{"formula": "Ia-3 Dy2O3(110) on R-3m RbErO2(10-14)", "xc": "r2SCAN+rVV10 with HSE06 band edges", "remark": "4f levels left out", "valence offset (film less substrate) [eV]": -0.204, "conduction offset (film less substrate) [eV]": 0.199}
{"formula": "orthorhombic perovskite NdScO3(100)/cubic Si(110) stack", "xc": "r2SCAN+rVV10 with HSE06 band edges", "remark": "4f levels left out", "valence offset (film less substrate) [eV]": -3.29, "conduction offset (film less substrate) [eV]": 1.71}
{"formula": "tetragonal Ga2AsP(100) [zincblende (110)]/scheelite-type SrZnF4(001) stack, coincidence cell 2", "xc": "r2SCAN+rVV10 with HSE06 band edges", "valence offset (film less substrate) [eV]": 4.84, "conduction offset (film less substrate) [eV]": -1.06}
{"formula": "rhombohedral MoS2(0001)/tetragonal ThOS(001) stack", "xc": "r2SCAN+rVV10 with HSE06 band edges", "valence offset (film less substrate) [eV]": 1.14, "conduction offset (film less substrate) [eV]": 0.699}
{"formula": "cubic AlAs(110)/trigonal GeO2(10-10) stack", "xc": "r2SCAN+rVV10 with HSE06 band edges", "valence offset (film less substrate) [eV]": 2.96, "conduction offset (film less substrate) [eV]": -0.495}
{"formula": "Fm-3m Cs2SnCl6(110) on F-43m GaAs(110)", "xc": "r2SCAN+rVV10 with HSE06 band edges", "valence offset (film less substrate) [eV]": -3.12, "conduction offset (film less substrate) [eV]": -0.506}
{"formula": "cubic GaP(100)/tetragonal CaHCl(001) stack", "xc": "r2SCAN+rVV10 with HSE06 band edges", "valence offset (film less substrate) [eV]": 2.19, "conduction offset (film less substrate) [eV]": -0.515}
{"formula": "tetragonal Ba2ZnN2(001)/rhombohedral NaInSe2(10-14) stack", "xc": "r2SCAN+rVV10 with HSE06 band edges", "valence offset (film less substrate) [eV]": 1.36, "conduction offset (film less substrate) [eV]": 0.762}
{"formula": "cubic HfO2(111)/cubic BeSe(111)B stack, coincidence cell 3", "xc": "r2SCAN+rVV10 with HSE06 band edges", "valence offset (film less substrate) [eV]": -1.53, "conduction offset (film less substrate) [eV]": 0.569}
{"formula": "cubic RbMnF3(100)/cubic GaAs(100) stack", "xc": "r2SCAN+rVV10 with HSE06 band edges", "valence offset (film less substrate) [eV]": -1.52, "conduction offset (film less substrate) [eV]": 2.66}
{"formula": "P21 HfZrO4(102) [ferroelectric hafnia (210)] on I-42d CuGaS2(101)", "xc": "r2SCAN+rVV10 with HSE06 band edges", "valence offset (film less substrate) [eV]": -3.22, "conduction offset (film less substrate) [eV]": 0.315}
{"formula": "orthorhombic SrN6(011)/cubic BaSnO3(110) stack", "xc": "r2SCAN+rVV10 with HSE06 band edges", "valence offset (film less substrate) [eV]": 0.279, "conduction offset (film less substrate) [eV]": 2.61}
{"formula": "P63/mmc Al5C3N(0001) on Fm-3m NaI(110)", "xc": "r2SCAN+rVV10 with HSE06 band edges", "valence offset (film less substrate) [eV]": 1.25, "conduction offset (film less substrate) [eV]": -0.920}
{"formula": "tetragonal CaO2(001)/cubic CdS(110) stack", "xc": "r2SCAN+rVV10 with HSE06 band edges", "valence offset (film less substrate) [eV]": -0.269, "conduction offset (film less substrate) [eV]": 2.73}
{"formula": "spinel ZnCr2O4(111)/orthorhombic K2SO4(100) stack", "xc": "r2SCAN+rVV10 with HSE06 band edges", "valence offset (film less substrate) [eV]": 1.80, "conduction offset (film less substrate) [eV]": -1.53}
{"formula": "2H delafossite AgAlO2(10-10)/cubic AlAs(110) stack", "xc": "r2SCAN+rVV10 with HSE06 band edges", "valence offset (film less substrate) [eV]": -1.78, "conduction offset (film less substrate) [eV]": -0.884}